DFT-r2SCAN gives a neutral V_Se center in Cl1 Dy1 O3 Se1 (Pnma) (in the selenium-rich limit) a change in total magnetic moment excluding 4f moments of 0.0 μ_B.
DFT-r2SCAN gives a neutral V_Ge center in Ba1 Ge7 O24 Tm6 (P21/m) (Wyckoff 4f, x = 0.26, y = 0.67, z = 0.74, germanium-rich growth conditions) a change in total magnetic moment excluding 4f moments of 0.0 μ_B.